Simulation summary

compound & system & theory & remark & result \\
\hline
(111) surface of germanium with every outermost atom terminated by a single hydrogen atom & etch step (*Ge)Ge(OH)3 + HF(g) → *GeH + GeF(OH)3(g) (HF breaking the last Ge-Ge back bond), 1.25 nm² cell & r2SCAN+rVV10 & its k-points omit Γ, so the gap may be too wide & slab LUMO energy vs. vacuum after reaction, with any gas-phase product removed -3.20 eV \\
OH-terminated α-cristobalite SiO₂(101) with 4.9 OH nm⁻² as single silanols & reaction O-SiMe(OMe)2* + H2O → O-SiMe(OH)(OMe)* + MeOH (co-reactant's ligand exchange; following O-H* + SiMe(OMe)3 → O-SiMe(OMe)2* + MeOH; the grafted Si is bonded to one O of the surface), 1.63 nm² cell & HSE06-D3(BJ)//r2SCAN+rVV10 & - & E_LUMO of the reacted slab vs. vacuum (any gas-phase product removed) -1.27 eV \\